reaction Ti(HN(CH3)2)N* → TiN* + HN(CH3)2* on N/Ti-terminated TiN(100) by RPBE//rev-vdW-DF2 (remark: this method puts whole depositions too far uphill) → ΔrE for separately adsorbed species 0.66 eV
reaction Ru(acac)3* → Ru(acac)2* + acac* on Ru(0001) precovered with 3.8 NH per nm², 1.59 nm² cell, acac: acetylacetonate by harmonic transition-state theory on optB88-vdW//rev-vdW-DF2 (remark: the same calculation in rev-vdW-DF2 missed its lab check on clean surfaces' barriers; the barrier may be too high, as the path starts above the reactants' lowest state; any barrier to entering the layer is left out; DFT didn't follow the whole path; may be too fast, as any rise to the separated fragments isn't counted) → log10(reaction probability per collision from the gas) at 300 °C, site blocking by the layer ignored 0.0
Σ7 (321)[-111] symmetric tilt grain boundary in diamond-cubic Ge by PBEsol (remark: not checked against measurements) → grain boundary energy per unit area 0.535 J m⁻²
GeH(OH)2–SiH3 + H2O (aqueous Ge–Si cleavage, SiGe cluster model), 3 further explicit waters, in pure water, direct path with no adduct by DLPNO-CCSD(T)/CBS//B3LYP-D4 plus ωB97M-V/SMD solvation (remark: this method missed its lab check; in ωB97M-V/SMD it lies below a neighboring minimum, so is no barrier from that side) → G_rel of the 2nd TS (2 H transfers, T = 25 °C, zero at isolated reactants) 167.5 kJ/mol